We ran GW (G0W0@r2SCAN) on neutral Sc<sub>In</sub> in Sc<sub>4</sub>In<sub>2</sub>AlN<sub>7</sub> in C2/m, no. 12 (simulation box of 42 atoms) and found that its computed widest gap near the Fermi level is 1.974 eV and its computed gap between filled and empty levels is 1.974 eV.
When O substituting for N (site 2 of 5) in Sc3Ga3Al2N8 in C2/m (1 in 24) is calculated with mBJ, the computed widest gap near the Fermi level is 2.761 eV and the computed gap between filled and empty levels is 0.000 eV.